DFT results

* W (Im-3m), ordered alloy with Al on 1 of 16 W sites, neutral W15Al cell of symmetry Pm-3m, in tension along [100], other stresses relaxed: r2SCAN length of the most stretched W–W bond at 12.5% tensile strain 3.602 Å, length of the most stretched W–W bond at 15% tensile strain 3.676 Å, length of the most stretched W–W bond at 17.5% tensile strain 3.734 Å